Q: What does r2SCAN give for Y6NiIr5 (space group Cmmm, no. 65)?
A: The DOS at EF with SOC is 0.42 per eV per atom and the cohesive energy including spin-orbit coupling is 5.84 eV per atom.

Task: estimate the r2SCAN result for AcScGeO5 (space group C2/c).
Answer: calculated direct band gap 4.25 eV and calculated Eg (with SOC) 4.25 eV

Task: estimate the r2SCAN result for Re3As7 (space group Im-3m, no. 229).
Answer: plasma energy ħω_p 1.69 eV, root mean square (RMS) electron velocity on the Fermi surface 1.72 ×10⁵ m/s and product of electrical resistivity ρ and carrier mean free path λ 33.5 ×10⁻¹⁶ Ω m²

Q: What does r2SCAN+rVV10 give for KAgZnCl4 (space group P2_1/m, no. 11)?
A: The EFG Vzz (Zn) is 1.91 ×10²¹ V/m², the asymmetry parameter of the electric field gradient at Zn is 0.53, the absolute value of the nuclear quadrupole coupling constant of zinc is 5.62 MHz and the position of the highest-frequency peak in the zinc NQR spectrum is 1.61 MHz.